DFT results

According to PET-OMAD-S (machine-learned potential), CN2VZr2 [P3m1, #156] has a lowest optical phonon at the zone centre (negative if imaginary) of 144.3 cm⁻¹.

At the PET-OMat-S (machine-learned potential) level, hexagonal InN (-2.4% biaxial strain in the (0001) plane) shows an energy relative to the unstrained cell of 14.27 meV/atom and a mean in-plane stress, positive in tension of -6.137 GPa.

According to SevenNet-0 (machine-learned potential), PtCuAl [P3m1] has a volume of 14.3 Å³ per atom.

At the PBE level, zinc blende CSi (+4.5% biaxial strain in the (110) plane, other dimensions held) shows a theoretical band gap of 1.14 eV. Measurements on unstrained CSi (β (cubic, 3C), F-43m) find a band gap of 2.3 eV.